{"formula": "PtTe2", "case": "two-dimensional (2D) nanosheet, in-plane εxx = εyy = +1%", "xc": "GGA-PBEsol", "mean in-plane 2D stress (positive = tensile) [N/m]": 0.857}
{"formula": "As", "case": "two-dimensional (2D) nanosheet, in-plane εxx = εyy = -2%", "xc": "GGA-PBEsol", "mean in-plane 2D stress (positive = tensile) [N/m]": -1.916}
{"formula": "ZnCl2", "case": "sheet, -2% biaxial strain in its plane", "xc": "AM05", "mean in-plane 2D stress (positive = tensile) [N/m]": -1.356}
{"formula": "ZrTiSe2Te2", "case": "two-dimensional (2D) nanosheet, in-plane εxx = εyy = +3%", "xc": "GGA-PBE", "mean in-plane 2D stress (positive = tensile) [N/m]": 1.837}